Calculated properties

compound	space group	system	theory	result
Al2 Nb1 O8 V1	F-43m	1 + 1 superlattice	BLYP	direction-averaged hole mass mh (harmonic mean) 1.582 m_0
Al2 In1 Y1	P4/mmm	-	r²SCAN	DOS within ~0.4 eV of EF 0.325 states/eV per atom